First-principles data

Compound; Symmetry; System; Method; Remark; Result
Co6SiGe2; P-62m; Ga-for-Ge substitution (GaGe), substitution level 1/6; r²SCAN; doubtful: the cells may differ in a second way, such as a distortion that only some of them made, so their differences needn't come from the stated change; average bond length at the dopant site (11 nearest neighbors) 2.519 Å
hexagonal lanthanum bromide; -; O-for-Br substitution (OBr), with 16.7% oxygen; PBEsol; -; "average bond length at the dopant site (11 nearest neighbors) 3.143 Å; relative change in mean atomic volume -4.440 %"
TiIrGa5; P4/mmm; Li-for-Ga substitution (LiGa) (11-fold site), substitution level 1/20; r²SCAN; -; "average bond length at the dopant site (11 nearest neighbors) 2.804 Å; relative change in mean atomic volume 0.836 %"